DFT results

compound; system; functional; remark; result
TiO2 (anatase, 16 f.u.) with Be on 1 of the Ti sites and F on 2 of the O sites; lowest arrangement found, stress-free, space group P1; r2SCAN+rVV10; not checked against measurements; "mean Be–X distance (X = bonded atom) 1.569 Å; effective coordination number of Be 3; mean Ti–X distance (X = bonded atom) 1.941 Å; effective coordination number of Ti 5.9"
rocksalt MgO with 8 Mg replaced by Be in a supercell of 16 formula units; lowest arrangement found, stress-free, space group P1; r2SCAN+rVV10; "not checked against measurements; the rock-salt cell is probably only metastable; the rock-salt cell is far from its ideal form"; "mean Be–X distance (X = bonded atom) 1.608 Å; shortest bond distance involving beryllium 1.470 Å; effective coordination number of Be 3.4; maximum displacement d_max of Be from its ideal site 1.23 Å; mean Mg–X distance (X = bonded atom) 2.050 Å; shortest bond distance involving magnesium 1.930 Å"